First-principles data

Q: What does r2SCAN meta-GGA give for Co3Mg4RhSi2 in Amm2?
A: The density of states within about 0.4 eV of the Fermi level is 0.514 states/eV per atom and the energy of mixing from Mg2Co2Si and Mg2Rh2Si in the P4/mbm structure is 7.478 meV/atom.

Task: estimate the DFT (PBEsol) result for zinc substituting for copper in AuCuIn in I4mm (1 in 9).
Answer: density of states within about 0.4 eV of the Fermi level 0.299 states/eV per atom

Q: What does HSE06 hybrid DFT give for Mo5Nb6Rh in C2/m?
A: The density of states within about 0.4 eV of the Fermi level is 0.466 states/eV per atom.

Task: estimate the HSE06 hybrid DFT result for a neutral Sb vacancy in Ca2Au2AsSb in P3m1 (24-atom cell).
Answer: density of states within about 0.4 eV of the Fermi level 0.079 states/eV per atom

Q: What does r2SCAN meta-GGA give for Ta2Mo2WCrN6 in Cm?
A: The density of states within about 0.4 eV of the Fermi level is 0.390 states/eV per atom and the energy of mixing from Ta2Mo3CrN6 and Ta2W3CrN6 in the C2/m structure is 1.241 meV/atom.

Q: What does DFT-LDA give for a neutral selenium-site vacancy (site 2 of 2) in As2Se3SiY6 in C2/m (36-atom cell)?
A: The density of states within about 0.4 eV of the Fermi level is 0.320 states/eV per atom.

Q: What does HSE06 hybrid DFT give for aluminum substituting for silicon (site 3 of 3) in Co2Ni3Si10 in I4/mmm (10% Al)?
A: The density of states within about 0.4 eV of the Fermi level is 0.157 states/eV per atom.

Task: estimate the DFT-LDA result for a neutral Ti vacancy in KTiS2 in R3m (28-atom cell).
Answer: density of states within about 0.4 eV of the Fermi level 0.416 states/eV per atom

Q: What does DFT (PBEsol) give for Nb5Te4 in I4/m?
A: The density of states within about 0.4 eV of the Fermi level is 0.620 states/eV per atom.

Q: What does rVV10 give for strontium substituting for indium (3-fold site) in In3Se4 in R-3m (1 in 12) (remark: doubtful)?
A: The density of states within about 0.4 eV of the Fermi level is 0.212 states/eV per atom.

Task: estimate the HSE06 hybrid DFT result for Mg5Sc4 in I4/mmm (remark: doubtful: the average over energy may be far from the value at the Fermi level itself, and can even change the other way).
Answer: density of states within about 0.4 eV of the Fermi level 0.718 states/eV per atom

Task: estimate the DFT-LDA result for Sb substituting for Si (next to 3 Fe, 1 Si and 5 Ti) in FeTi2Si2 in C2/m (1 in 12) (remark: doubtful: the average over energy may be far from the value at the Fermi level itself, and can even change the other way).
Answer: density of states within about 0.4 eV of the Fermi level 0.697 states/eV per atom

Task: estimate the HSE06 hybrid DFT result for a neutral calcium-site vacancy in CaCu2In in Pmma (32-atom cell).
Answer: density of states within about 0.4 eV of the Fermi level 0.319 states/eV per atom

Task: estimate the vdW-DF3-opt1 result for La4PbPt3 in Pmm2.
Answer: density of states within about 0.4 eV of the Fermi level 0.699 states/eV per atom

Q: What does DFT (PBEsol) give for a neutral hafnium-site vacancy in As6Ca3Hf2Y in C2/m (36-atom cell)?
A: The density of states within about 0.4 eV of the Fermi level is 0.463 states/eV per atom.

Q: What does rev-vdW-DF2 give for AlO4W in Cmmm (remark: doubtful: the average over energy may be far from the value at the Fermi level itself, and can even change the other way)?
A: The density of states within about 0.4 eV of the Fermi level is 0.192 states/eV per atom.

Q: What does r²SCAN+D3(BJ) give for tin substituting for hafnium (site 5 of 5) in Hf5Se7Te3 in P3m1 (1 in 15)?
A: The density of states within about 0.4 eV of the Fermi level is 0.195 states/eV per atom.

Q: What does r2SCAN meta-GGA give for fluorine substituting for sulfur (next to 1 Mg, 1 Sc and 2 Ti) in MgS4ScTi in Imma (6.25% F)?
A: The density of states within about 0.4 eV of the Fermi level is 0.216 states/eV per atom, the spin polarisation near the Fermi level is 87.09 %, the net spin moment of the cell is 5 μB and the largest spin moment on one atom is 1.025 μB.

Q: What does TM give for Au2EuGe2 in I4/mmm?
A: The density of states within about 0.4 eV of the Fermi level is 1.556 states/eV per atom, the spin polarisation near the Fermi level is 80.56 % and the largest spin moment on one atom is 6.408 μB.

Task: estimate the r2SCAN meta-GGA result for La2Ni9Sr in R-3m.
Answer: density of states within about 0.4 eV of the Fermi level 0.770 states/eV per atom, spin polarisation near the Fermi level -34.94 % and largest spin moment on one atom 0.452 μB

Q: What does r²SCAN+rVV10+SOC give for tin substituting for aluminum (site 3 of 4) in Al8Hf3Sc in P3m1 (1 in 24)?
A: The density of states within about 0.4 eV of the Fermi level is 0.362 states/eV per atom.

Q: What does MVS give for platinum substituting for gold (site 3 of 4) in Ag2Au9Pd in P4/mmm (1 in 36)?
A: The density of states within about 0.4 eV of the Fermi level is 0.263 states/eV per atom.

Q: What does r2SCAN meta-GGA give for Ca2Cu4Mg in I4/mcm?
A: The density of states within about 0.4 eV of the Fermi level is 0.427 states/eV per atom.

Task: estimate the DFT (PBEsol) result for AsHgPd5 in P4/mmm.
Answer: density of states within about 0.4 eV of the Fermi level 0.438 states/eV per atom

Task: estimate the BEEF-vdW result for Hf5N5Sc in P-1.
Answer: density of states within about 0.4 eV of the Fermi level 0.333 states/eV per atom

Q: What does DFT (PBEsol) give for zinc substituting for platinum in Pt2Si in I4/mmm (6.25% Zn)?
A: The density of states within about 0.4 eV of the Fermi level is 0.317 states/eV per atom.

Task: estimate the DFT-LDA result for a neutral copper-site vacancy (next to 10 Cu) in CaCu11Si in P-1 (26-atom cell).
Answer: density of states within about 0.4 eV of the Fermi level 0.321 states/eV per atom

Q: What does HISS give for tantalum substituting for niobium (next to 13 Nb and 1 Pd) in Nb2Pd in P4/nmm (1 in 16)?
A: The density of states within about 0.4 eV of the Fermi level is 0.612 states/eV per atom.

Task: estimate the r2SCAN meta-GGA result for nickel substituting for gold in AgAu2In2Sn in P-4m2 (1 in 8).
Answer: density of states within about 0.4 eV of the Fermi level 0.366 states/eV per atom

Task: estimate the DFT (PBEsol) result for a neutral niobium-site vacancy in HfNbTa in P3m1 (27-atom cell).
Answer: density of states within about 0.4 eV of the Fermi level 1.231 states/eV per atom

Task: estimate the r2SCAN meta-GGA result for Cu8InNi4Sn3 in I4mm.
Answer: density of states within about 0.4 eV of the Fermi level 0.432 states/eV per atom and energy of mixing from Cu2NiSn and Cu2NiIn in the P4/nmm structure 0.348 meV/atom

Task: estimate the r²SCAN+SOC result for AgAl2Ba in C2/m.
Answer: density of states within about 0.4 eV of the Fermi level 0.648 states/eV per atom